Computed values

Q: What does MACE-MPA-0 (machine-learned potential) give for triclinic InSbSe₄ (P1̄) (remark: doubtful: it includes the strain energy of another functional's geometry)?
A: The energy relative to the P2/m order is -30.45 meV/atom.